Computed values

When the (100) facet of In2AgNaTe4 (No. 121) (16.0 Å thick film) is calculated with PBEsol+D3(BJ), the electron affinity is 4.36 eV.